DFT results

Crystal; Space group; System; Theory; Result
NbNiAl2; I-4m2; (100) surface, 7.6 Å film; PBEsol; DOS within ~0.2 eV of E_F 0.908 states/eV per atom
rhombohedral elemental antimony(0001) slab; -; 11.0 Å film; PBEsol; DOS within ~0.2 eV of E_F 0.091 states/eV per atom
trigonal Zr2NbN3 (zirconium niobium nitride); P-3m1, no. 164; (10-10) surface plane, 8.4 Å film; PBE; DOS within ~0.2 eV of E_F 0.586 states/eV per atom
hexagonal NbSeTe; P63mc, no. 186; nanosheet, 2 layers; rev-vdW-DF2; DOS within ~0.2 eV of E_F 1.035 states/eV per atom
rhombohedral HfZrCN(11-20) slab; R3m, no. 160; 4.9 Å film; rev-vdW-DF2; DOS within ~0.2 eV of E_F 0.416 states/eV per atom
trigonal HfSTe; P3m1, no. 156; -; PBE+D3(BJ); "DOS within ~0.2 eV of E_F 0.222 states/eV per atom; avg. Fermi velocity v_F 3.880 10⁵ m/s"
monoclinic ordered NiP0.5As0.5(010) slab; C2/m, no. 12; 8.7 Å film; RPBE; DOS within ~0.2 eV of E_F 0.461 states/eV per atom
FeB-type hafnium monosilicide(100) slab; -; 17.1 Å film; r2SCAN; DOS within ~0.2 eV of E_F 0.436 states/eV per atom
orthorhombic TiGeSi(010) slab; Imm2, no. 44; 5.2 Å film; LDA; DOS within ~0.2 eV of E_F 0.788 states/eV per atom
monoclinic ordered PdSi0.5Ge0.5(001) slab; P21, no. 4; 10.7 Å film; r2SCAN; DOS within ~0.2 eV of E_F 0.269 states/eV per atom
LaPd2Sb2; P4/nmm; (100) surface, 7.0 Å film; rev-vdW-DF2; DOS within ~0.2 eV of E_F 0.514 states/eV per atom
cubic Ir-In-Bi compound IrInBi(110) slab; F-43m, no. 216; 4.6 Å film; LDA; DOS within ~0.2 eV of E_F 0.620 states/eV per atom